Simulation summary

bare (0001) face of ruthenium, MoO2Br2 adsorbed, 1.01 nm² cell by r2SCAN+rVV10 (remark: the adsorbed molecule has a nearly broken bond) => d(Mo_ads–Ru_surf), shortest 2.47 Å, d(O_ads–Ru_surf), shortest 2.06 Å, d(Br_ads–Ru_surf), shortest 2.62 Å, percentage elongation of the most stretched Mo-Br bond of the adsorbate 21 %, adsorbate net charge from Bader analysis -1.06 e